Simulation summary

amorphous form of InGaZnO4, Zn atom (bonded to 4 O; 3.46 Å from the defect) at an O vacancy (charge +2; the missing O was bonded to 2 In and 2 Zn; nearest metals Zn at 2.2 Å, In at 2.4 Å, In at 2.4 Å, Ga at 3.0 Å and Zn at 3.5 Å) by LAK on r2SCAN geometries (remark: such values missed their lab check; a learned potential made the glass; includes a lasting rearrangement of the glass) => quadrupole coupling C_Q of ⁶⁷Zn 33.5 MHz